| crystal | system | functional | remark | result |
|---|---|---|---|---|
| monoclinic (P21/c) HfO2 with Gd on 6.25% of the cation sites and compensating vacancies on 1.56% of the O sites | clamped to the polar phase's (001) plane at +2% biaxial strain, in its own lowest orientation, one quasi-random Hf30Gd2O63 cell | r²SCAN+rVV10 | - | ECN(Gd) 6.8; average length of bonds to Gd 2.290 Å; ECN(Hf) 6.6; average length of bonds to Hf 2.122 Å; ECN(O) 3.4; average length of bonds to O 2.129 Å |
| HfO$_2$ in the centrosymmetric orthorhombic Pbcn structure with gadolinium and titanium substituting for 6.25% and 3.12% of the cations, respectively, and charge-balancing vacancies at 1.56% of the oxygen positions | stress-free, one quasi-random Hf29Gd2TiO63 cell | r²SCAN+rVV10 | - | ECN(Gd) 5.9; average length of bonds to Gd 2.281 Å; ECN(Hf) 5.7; average length of bonds to Hf 2.076 Å; ECN(Ti) 5.4; average length of bonds to Ti 1.961 Å |
| HfO$_2$ in the centrosymmetric orthorhombic Pbcn structure with gadolinium and cerium substituting for 6.25% and 3.12% of the cations, respectively, and charge-balancing vacancies at 1.56% of the oxygen positions | stress-free, one quasi-random Hf29Gd2CeO63 cell | r²SCAN+rVV10 | - | ECN(Gd) 6.3; average length of bonds to Gd 2.313 Å; ECN(Hf) 5.7; average length of bonds to Hf 2.076 Å; ECN(Ce) 6.3; average length of bonds to Ce 2.268 Å |
| polar orthorhombic (space group No. 29) ZrO$_2$ co-substituted with Gd (3.12% of cation sites) and Ga (3.12% of cation sites) plus compensating O-site vacancies (1.56% of O sites) | stress-free, one quasi-random Zr30GdGaO63 cell | r²SCAN+rVV10 | - | ECN(Gd) 6.8; average length of bonds to Gd 2.295 Å; ECN(Zr) 6.6; average length of bonds to Zr 2.143 Å; ECN(Ga) 4.3; average length of bonds to Ga 1.935 Å |
| vacancy-compensated Gd-doped ZrO$_2$ (monoclinic, P21/c) with 6.25% Gd on cation sites and 1.56% vacancies on O sites | clamped to the polar phase's (001) plane at +1% biaxial strain, in its own lowest orientation, one quasi-random Zr30Gd2O63 cell | r²SCAN+rVV10 | - | ECN(Gd) 6.8; average length of bonds to Gd 2.304 Å; ECN(Zr) 6.6; average length of bonds to Zr 2.145 Å; ECN(O) 3.4; average length of bonds to O 2.151 Å |
| non-polar orthorhombic (Pbcn) HfO2 with Gd on 6.25% of the cation sites and compensating vacancies on 1.56% of the O sites | stress-free, one quasi-random Hf30Gd2O63 cell | r²SCAN+rVV10 | - | ECN(Gd) 5.7; average length of bonds to Gd 2.276 Å; ECN(Hf) 5.7; average length of bonds to Hf 2.078 Å; ECN(O) 2.9; average length of bonds to O 2.085 Å |
| t-phase Hf$_{0.5}$Zr$_{0.5}$O$_2$ (P42/nmc) with 6.25% Gd (cation-site basis) and 1.56% compensating O vacancies (O-site basis) | clamped to the polar phase's (111) plane at -1% biaxial strain, in its own lowest orientation, one quasi-random Hf15Zr15Gd2O63 cell | r²SCAN+rVV10 | - | ECN(Gd) 7.9; average length of bonds to Gd 2.352 Å; ECN(Hf) 6.5; average length of bonds to Hf 2.124 Å; ECN(Zr) 6.8; average length of bonds to Zr 2.157 Å |
| perovskite SrTiO$_3$ with 2 substitutional Gd_Sr and 1 V_Sr in 8 formula units | lowest arrangement found, stress-free, space group Pmm2 | r²SCAN+rVV10 | not checked against measurements | effective co-ordination number of gadolinium 8; Δr$_{max}$(Gd) from the ideal site 0.70 Å; mean Ti–X distance (X = bonded atom) 1.928 Å; minimum bond length around Ti 1.825 Å; effective co-ordination number of titanium 5.3; Δr$_{max}$(Ti) from the ideal site 0.22 Å |
| t-phase ZrO$_2$ (P42/nmc) with 12.5% Gd (cation-site basis) and 3.12% compensating O vacancies (O-site basis) | clamped to the polar phase's (001) plane at -2% biaxial strain, in its own lowest orientation, one quasi-random Zr28Gd4O62 cell | r²SCAN+rVV10 | - | ECN(Gd) 7.8; average length of bonds to Gd 2.352 Å; ECN(Zr) 6.7; average length of bonds to Zr 2.148 Å; ECN(O) 3.5; average length of bonds to O 2.167 Å |
| polar orthorhombic (space group No. 29) Hf$_{0.5}$Zr$_{0.5}$O$_2$ co-substituted with Y (6.25% of cation sites) and Gd (6.25% of cation sites) plus compensating O-site vacancies (3.12% of O sites) | stress-free, one quasi-random Hf14Zr14Y2Gd2O62 cell | r²SCAN+rVV10 | - | ECN(Gd) 6.8; average length of bonds to Gd 2.316 Å; ECN(O) 3.3; average length of bonds to O 2.145 Å |
| t-phase (P42/nmc) Hf$_{0.5}$Zr$_{0.5}$O$_2$ with Gd and Ce dopants on 12.5% and 6.25% of the cation sites and compensating vacancies on 3.12% of the O sublattice | stress-free, one quasi-random Hf13Zr13Gd4Ce2O62 cell | r²SCAN+rVV10 | the tetragonal cell is distorted, and is tetragonal only on average; nearer to cubic than to tetragonal | ECN(Gd) 7.7; average length of bonds to Gd 2.351 Å; ECN(Hf) 6.7; average length of bonds to Hf 2.134 Å; ECN(Zr) 7.0; average length of bonds to Zr 2.169 Å |
| tetragonal (P42/nmc) Hf0.5Zr0.5O2 with Gd on 12.5% of the cation sites and compensating vacancies on 3.12% of the O sites | clamped to the polar phase's (111) plane at -2% biaxial strain, in its own lowest orientation, one quasi-random Hf14Zr14Gd4O62 cell | r²SCAN+rVV10 | the tetragonal cell is distorted, and is tetragonal only on average; nearer to cubic than to tetragonal | ECN(Gd) 7.5; average length of bonds to Gd 2.342 Å; ECN(Hf) 6.8; average length of bonds to Hf 2.130 Å; ECN(Zr) 6.9; average length of bonds to Zr 2.159 Å |
| polar orthorhombic (Pca21) ZrO2 with Gd on 6.25% of the cation sites, Ce on 3.12% of the cation sites and compensating vacancies on 1.56% of the O sites | stress-free, one quasi-random Zr29Gd2CeO63 cell | r²SCAN+rVV10 | - | ECN(Gd) 6.9; average length of bonds to Gd 2.316 Å; ECN(Zr) 6.6; average length of bonds to Zr 2.144 Å; ECN(Ce) 6.5; average length of bonds to Ce 2.272 Å |